Compound & Symmetry & System & Functional & Remark & Result \\
\hline
GaCu$_{4}$Y$_{5}$ & P4/mmm, No. 123 & - & HSE06 & doubtful: it includes the strain energy of another functional's geometry & E$_{f}$ -0.34 eV atom⁻¹ \\
CSi7 & C2/m & (100) surface, 3.7 Å film & vdW-DF-cx & - & D(E) averaged from about 0.2 eV below to about 0.2 eV above E$_{F}$ 0.453 states/eV per atom \\
Mg$_{12}$RbCs$_{2}$As$_{9}$ & Cmmm, No. 65 & - & HSE06 & - & mixing energy relative to CsMg$_{4}$As$_{3}$ and RbMg$_{4}$As$_{3}$ in the P4/mmm structure 0.622 meV/atom \\
NiCoFe$_{2}$ & R3m, No. 160 & (11-20) face, 6.2 Å film & r2SCAN & - & magnetic moment per atom 2.13 μB per atom \\
TcCa$_{2}$LiH$_{6}$ & Fm-3m, No. 225 & molybdenum replacing technetium, 1 in 4 & r2SCAN+rVV10 & - & net magnetic moment of the simulation cell (spin only) 1 Bohr magnetons; maximum site-projected spin moment 0.426 Bohr magnetons \\
ordered Hf$_{0.5}$Ti$_{0.5}$N & C2/m, No. 12 & - & PBEsol & - & D(E) averaged from about 0.4 eV below to about 0.4 eV above E$_{F}$ 0.379 states/eV per atom \\
PtTeCl2 & P-1 & sheet, 1 layer & HSE06 & - & calculated band-gap energy 2.30 eV \\
LuNaO$_{2}$ & R-3m, No. 166 & (10-10) face, 9.5 Å film & PBEsol & - & surface formation energy 1.84 J m-2 \\
rubidium triiodide (RbI$_{3}$) & Pnma, No. 62 & (010) face, 13.1 Å film & r2SCAN & - & surface formation energy 0.07 J m-2 \\
FeAlF6 & P-31c & neutral Fe vacancy, 48-atom cell & r2SCAN & - & net magnetic moment of the simulation cell (spin only) 28 Bohr magnetons; maximum site-projected spin moment 4.201 Bohr magnetons \\
Ru2Co3Ni2 & R3m & Cu substituting for Ru (next to 6 Co and 6 Ru), 25% Cu & PBEsol & - & D(E) averaged from about 0.4 eV below to about 0.4 eV above E$_{F}$ 1.352 states/eV per atom; spin polarisation near the Fermi level -32.96 %; net magnetic moment of the simulation cell (spin only) 10.37 Bohr magnetons; maximum site-projected spin moment 1.674 Bohr magnetons \\
Cd$_{4}$SiGeSe$_{8}$ & Amm2, No. 38 & - & r2SCAN & - & density ρ 4.923 g/cm³; ⟨d$_{NN}$⟩ 2.420 Å; cell length a 8.735 Å; b lattice parameter 8.735 Å; length of lattice vector c 10.45 Å; average distance d$_{avg}$ from Ge to the 4 nearest atoms 2.366 Å \\